- TaCuGa (No. 63): DFT (PBE) net magnetization 0.00 Bohr magnetons per atom
- AlCr$_{2}$VO$_{6}$ (No. 146): r2SCAN+rVV10 net magnetization 0.20 Bohr magnetons per atom
- Mn$_{2}$OsPt$_{3}$Zn$_{2}$ (No. 123): DFT (r2SCAN) net magnetization 0.00 Bohr magnetons per atom
- TaSiICl7 (P1): r2SCAN+rVV10 net magnetization 0.00 Bohr magnetons per atom
- SrPt2Al3 (P6/mmm): DFT (r2SCAN) net magnetization 0.00 Bohr magnetons per atom
- NdCrOS (No. 166): r2SCANh (remark: 4f moments left out) net magnetization 0.00 Bohr magnetons per atom
- Cu2SiTe3 (Imm2): r2SCAN+rVV10 net magnetization 0.00 Bohr magnetons per atom
- GdHfIr$_{2}$ (No. 225): DFT (r2SCAN) net magnetization 1.73 Bohr magnetons per atom
- PuO$_{2}$(OH)$_{2}$·4H$_{2}$O (No. 1): r2SCAN+rVV10 (remark: the magnetic order is undecided) net magnetization 0.11 Bohr magnetons per atom
- CsAlBr$_{4}$ (No. 62): r2SCAN+rVV10 net magnetization 0.00 Bohr magnetons per atom
- Lu$_{4}$Bi$_{2}$O$_{9}$ (No. 12): DFT (r2SCAN) net magnetization 0.00 Bohr magnetons per atom
- Hf$_{3}$Mn$_{2}$Si$_{3}$ (No. 193): DFT (r2SCAN) net magnetization 0.00 Bohr magnetons per atom
- Na$_{3}$PSe$_{2}$S$_{2}$ (No. 18): DFT (r2SCAN) net magnetization 0.00 Bohr magnetons per atom
- KAg$_{2}$PO$_{4}$ (No. 121): r2SCAN+rVV10 net magnetization 0.00 Bohr magnetons per atom
- Mg$_{3}$SiS$_{4}$Br$_{2}$ (No. 62): DFT (r2SCAN) net magnetization 0.00 Bohr magnetons per atom
- Cs$_{2}$BiAuF$_{6}$ (No. 225): r2SCAN+rVV10 net magnetization 0.00 Bohr magnetons per atom